DFT results

With PET-OMat-S (machine-learned potential), we obtain for Cr3Hf4 (space group I4/mmm) a GH of 37.86 GPa, a Hill Young's modulus EH of 99.43 GPa, a stiffness matrix element C11 of 168.8 GPa, a stiffness matrix element C12 of 49.18 GPa, a stiffness matrix element C13 of 60.29 GPa and a stiffness matrix element C33 of 125.3 GPa.

With PET-OMat-S (machine-learned potential), we obtain for RhReHf2 (space group No. 123) (lattice parameters set to Hf2MnRh values) a GH of 100.6 GPa, a Hill Young's modulus EH of 265.5 GPa, a stiffness matrix element C11 of 385.3 GPa, a stiffness matrix element C12 of 197.2 GPa, a stiffness matrix element C13 of 163.6 GPa and a stiffness matrix element C33 of 387.2 GPa.

With PET-OMat-S (machine-learned potential), we obtain for Pt6Co5 (space group No. 71) a GH of 72.88 GPa, a Hill Young's modulus EH of 188.3 GPa, a Hill-averaged Poisson ratio of 0.292, a polycrystalline longitudinal sound velocity of 3.988 km s⁻¹, a vt (polycrystal) of 2.163 km s⁻¹ and a Debye temperature from elastic constants of 296.7 K.

Calculations on Ti2VNi3 (space group R-3m) with PET-OMat-S (machine-learned potential) yield a GH of 72.55 GPa, a Hill Young's modulus EH of 189.7 GPa, a stiffness matrix element C11 of 280.0 GPa, a stiffness matrix element C12 of 91.23 GPa, a stiffness matrix element C13 of 114.7 GPa and a stiffness matrix element C33 of 274.0 GPa.

With Stillinger-Weber (force field), we obtain for Cd2Zn3S3Se2 (space group R3m) a GH of 37.69 GPa, a Hill Young's modulus EH of 96.05 GPa, a Hill-averaged Poisson ratio of 0.274, a polycrystalline longitudinal sound velocity of 4.988 km s⁻¹, a vt (polycrystal) of 2.783 km s⁻¹ and a Debye temperature from elastic constants of 324.2 K.

With MACE-MPA-0 (machine-learned potential), we obtain for MnPbNaH6 (space group No. 216) a GH of 17.14 GPa, a Hill Young's modulus EH of 43.60 GPa, a stiffness matrix element C11 of 56.01 GPa, a stiffness matrix element C12 of 19.75 GPa, a stiffness matrix element C44 of 16.52 GPa and a Hill-averaged Poisson ratio of 0.272.

Calculations on Zn2PbO3 (space group No. 71) with optB88-vdW yield a GH of 47.24 GPa, a Hill Young's modulus EH of 126.3 GPa, a Hill-averaged Poisson ratio of 0.336, a polycrystalline longitudinal sound velocity of 4.802 km s⁻¹ and a vt (polycrystal) of 2.384 km s⁻¹.

With SevenNet-0 (machine-learned potential), we obtain for ordered Cs2.5K0.5Sb (space group No. 187) a GH of 4.75 GPa, a Hill Young's modulus EH of 12.33 GPa, a stiffness matrix element C11 of 18.87 GPa, a stiffness matrix element C12 of 9.23 GPa, a stiffness matrix element C13 of 5.39 GPa and a stiffness matrix element C33 of 15.28 GPa.

Calculations on ZrS2 (space group R-3m) with r2SCAN+D3(BJ) yield a GH of 19.93 GPa, a Hill Young's modulus EH of 50.79 GPa, a stiffness matrix element C11 of 140.4 GPa, a stiffness matrix element C12 of 28.69 GPa and a stiffness matrix element C13 of 10.34 GPa.

Calculations on ZnLiPtPd (space group No. 139) with r2SCAN yield a GH of 57.20 GPa, a Hill Young's modulus EH of 149.9 GPa, a stiffness matrix element C11 of 220.0 GPa, a stiffness matrix element C12 of 63.71 GPa, a stiffness matrix element C13 of 104.2 GPa and a stiffness matrix element C33 of 201.2 GPa.

With SevenNet-l3i5+D3(BJ) (machine-learned potential), we obtain for C18H15ClF3NO (space group P1) a GH of 4.44 GPa, a Hill Young's modulus EH of 11.70 GPa and a Hill-averaged Poisson ratio of 0.319.

With SevenNet-0 (machine-learned potential), we obtain for SrCsH3 (space group No. 221) a GH of 13.73 GPa, a Hill Young's modulus EH of 33.86 GPa, a stiffness matrix element C11 of 49.01 GPa, a stiffness matrix element C12 of 7.19 GPa, a stiffness matrix element C44 of 10.30 GPa and a Hill-averaged Poisson ratio of 0.233.

With PET-OMat-S+D3(BJ) (machine-learned potential), we obtain for SbAsTe3 (space group No. 1) a GH of 13.44 GPa, a Hill Young's modulus EH of 34.56 GPa, a maximum zone-centre phonon frequency ω_max of the modelled cell of 183.1 1/cm, a total-energy difference E − E(ordered P21/m) of 4.605 meV per atom, a Hill-averaged Poisson ratio of 0.285 and a polycrystalline longitudinal sound velocity of 2.673 km s⁻¹.

Calculations on ordered WS1.75Te0.25 (space group No. 156) with GFN1-xTB (tight binding) yield a GH of 44.04 GPa, a Hill Young's modulus EH of 108.9 GPa, a stiffness matrix element C11 of 216.2 GPa, a stiffness matrix element C12 of 27.81 GPa and a stiffness matrix element C13 of 17.85 GPa.

Calculations on Pd6FeMn2 (space group No. 69) with MACE-MPA-0 (machine-learned potential) (remark: not the ground state) yield a GH of 49.56 GPa, a Hill Young's modulus EH of 134.1 GPa, a Hill-averaged Poisson ratio of 0.353, a polycrystalline longitudinal sound velocity of 4.702 km s⁻¹, a vt (polycrystal) of 2.242 km s⁻¹ and a Debye temperature from elastic constants of 304.1 K.

Calculations on Ni5Ru (space group No. 38) with MACE-MPA-0 (machine-learned potential) yield a GH of 93.47 GPa, a Hill Young's modulus EH of 245.3 GPa, a Hill-averaged Poisson ratio of 0.312, a polycrystalline longitudinal sound velocity of 5.998 km s⁻¹, a vt (polycrystal) of 3.135 km s⁻¹ and a Debye temperature from elastic constants of 462.8 K.

Calculations on HgGaSbSe (space group R3m) (on the lattice of HgGaSbTe) with r2SCAN yield a GH of 21.28 GPa, a Hill Young's modulus EH of 51.78 GPa, a stiffness matrix element C11 of 59.15 GPa, a stiffness matrix element C12 of 15.31 GPa, a stiffness matrix element C13 of 11.88 GPa and a stiffness matrix element C33 of 79.07 GPa.

With MACE-MPA-0 (machine-learned potential), we obtain for Cd3HgS3Te (space group No. 156) a GH of 13.38 GPa, a Hill Young's modulus EH of 36.29 GPa, a stiffness matrix element C11 of 58.98 GPa, a stiffness matrix element C12 of 34.34 GPa, a stiffness matrix element C13 of 29.87 GPa and a stiffness matrix element C33 of 72.02 GPa.

With PET-OMat-S (machine-learned potential), we obtain for NiPtCoFe (space group No. 47) a GH of 96.27 GPa, a Hill Young's modulus EH of 244.8 GPa, a Hill-averaged Poisson ratio of 0.271, a polycrystalline longitudinal sound velocity of 4.985 km s⁻¹, a vt (polycrystal) of 2.792 km s⁻¹ and a Debye temperature from elastic constants of 399.9 K.

With PET-OMat-S (machine-learned potential), we obtain for Zn5NiPdSr (space group No. 44) a GH of 22.01 GPa, a Hill Young's modulus EH of 57.86 GPa, a Hill-averaged Poisson ratio of 0.315, a polycrystalline longitudinal sound velocity of 3.529 km s⁻¹, a vt (polycrystal) of 1.835 km s⁻¹ and a Debye temperature from elastic constants of 231.5 K.

Calculations on Al4AgNi2 (space group No. 160) with MACE-MPA-0 (machine-learned potential) yield a GH of 35.20 GPa, a Hill Young's modulus EH of 94.83 GPa, a stiffness matrix element C11 of 133.5 GPa, a stiffness matrix element C12 of 84.35 GPa, a stiffness matrix element C13 of 72.27 GPa and a stiffness matrix element C33 of 220.6 GPa.

With PBEsol, we obtain for alpha-silver gallate (space group No. 166) a GH of 49.23 GPa, a Hill Young's modulus EH of 133.6 GPa, a stiffness matrix element C11 of 244.3 GPa, a stiffness matrix element C12 of 89.94 GPa and a stiffness matrix element C13 of 84.01 GPa.

With MACE-MPA-0 (machine-learned potential), we obtain for AgMoCa2O6 (space group No. 12) a GH of 19.34 GPa, a Hill Young's modulus EH of 53.79 GPa, a Hill-averaged Poisson ratio of 0.390, a polycrystalline longitudinal sound velocity of 4.839 km s⁻¹, a vt (polycrystal) of 2.052 km s⁻¹ and a Debye temperature from elastic constants of 288.4 K.

With PBEsol, we obtain for LiK2Rb3As2 (space group No. 166) a GH of 7.28 GPa, a Hill Young's modulus EH of 18.75 GPa, a stiffness matrix element C11 of 30.52 GPa, a stiffness matrix element C12 of 11.63 GPa and a stiffness matrix element C13 of 3.46 GPa.

With PET-OMat-S (machine-learned potential), we obtain for Au5MgP (space group No. 123) a GH of 15.87 GPa, a Hill Young's modulus EH of 45.40 GPa, a stiffness matrix element C11 of 136.0 GPa, a stiffness matrix element C12 of 91.58 GPa, a stiffness matrix element C13 of 97.15 GPa and a stiffness matrix element C33 of 129.0 GPa.

With PBEsol, we obtain for Pd6MnZr (space group No. 123) a GH of 75.78 GPa, a Hill Young's modulus EH of 200.2 GPa, a stiffness matrix element C11 of 246.4 GPa, a stiffness matrix element C12 of 153.1 GPa, a stiffness matrix element C13 of 157.9 GPa and a stiffness matrix element C33 of 245.0 GPa.

With MACE-MPA-0 (machine-learned potential), we obtain for GaCr6Ge (space group No. 200) a GH of 129.0 GPa, a Hill Young's modulus EH of 320.6 GPa, a stiffness matrix element C11 of 407.5 GPa, a stiffness matrix element C12 of 108.0 GPa, a stiffness matrix element C44 of 116.8 GPa and a Hill-averaged Poisson ratio of 0.243.

With PET-OMAD-S (machine-learned potential), we obtain for Hf2V7C6 (space group P1) a GH of 111.5 GPa, a Hill Young's modulus EH of 283.9 GPa, a Hill-averaged Poisson ratio of 0.273, a polycrystalline longitudinal sound velocity of 6.680 km s⁻¹, a vt (polycrystal) of 3.734 km s⁻¹ and a Debye temperature from elastic constants of 558.6 K.

Calculations on TaNi3Si5 (space group Imm2) with MACE-MPA-0 (machine-learned potential) yield a GH of 52.44 GPa, a Hill Young's modulus EH of 142.5 GPa, a Hill-averaged Poisson ratio of 0.359, a polycrystalline longitudinal sound velocity of 6.045 km s⁻¹, a vt (polycrystal) of 2.837 km s⁻¹ and a Debye temperature from elastic constants of 393.7 K.

Calculations on Zn2CdS2Se (space group No. 160) with vdW-DF-cx yield a GH of 21.08 GPa, a Hill Young's modulus EH of 56.93 GPa, a stiffness matrix element C11 of 92.60 GPa, a stiffness matrix element C12 of 51.05 GPa and a stiffness matrix element C13 of 42.05 GPa.

With r2SCAN+rVV10, we obtain for MoWTiSe6 (space group No. 156) a GH of 29.72 GPa, a Hill Young's modulus EH of 73.60 GPa, a stiffness matrix element C11 of 170.3 GPa, a stiffness matrix element C12 of 48.49 GPa, a stiffness matrix element C13 of 12.43 GPa and a stiffness matrix element C33 of 41.77 GPa.

With PBEsol, we obtain for YbRbSe2 (space group No. 194) (lattice parameters set to KYbSe2 values) (remark: 4f levels left out) a GH of 28.70 GPa, a Hill Young's modulus EH of 72.66 GPa, a stiffness matrix element C11 of 84.10 GPa, a stiffness matrix element C12 of 33.66 GPa and a stiffness matrix element C13 of 35.48 GPa.